formula	system	theory	remark	result
unsupported 6-cation-layer ZrO₂ (101) slab cleaved from the tetragonal P42/nmc phase	indexed on a 3.6 × 3.6 × 5.2 Å cell, with 2 H2O taken up on each face, doped with 1 Al for Zr and 1 interstitial H per 45 Å² cell, dopants in the middle layers	PBEsol on r²SCAN+rVV10 geometries	not checked against measurements; the doped film is only metastable	solution energy (corundum and H₂O consumed, monoclinic ZrO₂ formed) 1.088 eV per Al
a free-standing (001) film of 6 cation layers cut from antipolar orthorhombic (Pbca) HfO2	indexed on a 10.0 × 5.2 × 5.0 Å cell, bare, doped with 1 Al for Hf and 1 interstitial H per 52 Å² cell, dopants in the middle layers	r²SCAN on r²SCAN+rVV10 geometries	not checked against measurements	solution energy (corundum and H₂O consumed, monoclinic HfO₂ formed) 1.072 eV per Al; magnitude of the doping-induced change in the vacuum-level step 0.88 eV